Calculated properties

Task: estimate the DFT (r2SCAN) result for monoclinic ordered Ga₀.₂Al₀.₈As (Cm, #8).
Answer: volume 22.8 Å³ per atom

Q: What does rev-vdW-DF2 give for Ge4Se3S (R3m)?
A: The volume is 23.3 Å³ per atom.

Task: estimate the DFT (r2SCAN) result for RbWO3 (Pm-3m).
Answer: volume 12.5 Å³ per atom

Q: What does DFT (LDA) give for monoclinic In₃GaTe₂Se₂ (Cm, #8)?
A: The volume is 30.0 Å³ per atom.